At the MACE-MPA-0 (machine-learned potential) level, Ni3Co4 [I4/mmm] shows a shear modulus (Hill average) of 108.2 GPa, a Young's modulus (Hill average) of 277.9 GPa, an elastic constant C11 of 380.6 GPa, an elastic constant C12 of 91.72 GPa, an elastic constant C13 of 165.2 GPa and an elastic constant C33 of 328.8 GPa.

At the PET-OMAD-S (machine-learned potential) level, GaAlP2 [P-4m2] shows a shear modulus (Hill average) of 43.73 GPa, a Young's modulus (Hill average) of 111.1 GPa, an elastic constant C11 of 148.0 GPa, an elastic constant C12 of 32.85 GPa, an elastic constant C13 of 60.81 GPa and an elastic constant C33 of 120.2 GPa.

At the PET-MAD-S 1.6 (machine-learned potential) level, Pb₂GeSn [R3m] shows a shear modulus (Hill average) of 15.71 GPa, a Young's modulus (Hill average) of 41.75 GPa, an elastic constant C11 of 63.97 GPa, an elastic constant C12 of 29.99 GPa, an elastic constant C13 of 26.76 GPa and an elastic constant C33 of 70.31 GPa.

According to MACE-MPA-0 (machine-learned potential), MnFeCo₂Ni₄ [Pmm2] has a shear modulus (Hill average) of 92.11 GPa and a Young's modulus (Hill average) of 236.2 GPa.